Ra2Sn (Fm-3m), neutral Sn vacancy defect, 24-atom supercell by HSE06 hybrid DFT => calculated widest gap near the Fermi level 0.262 eV
Sc2I3 (C2/m), neutral I vacancy defect (site 1 of 3), 30-atom supercell by r2SCAN+D3(BJ)-ATM => calculated widest gap near the Fermi level 0.507 eV, calculated gap between filled and empty levels 0.507 eV
In6GaAs7 (R3m) by HSE06 hybrid DFT => calculated widest gap near the Fermi level 0.348 eV, calculated gap between filled and empty levels 0.348 eV
pyrite-type GeN2 (Pa-3) by PBEsol+SOC => calculated widest gap near the Fermi level 2.473 eV, calculated gap between filled and empty levels 2.473 eV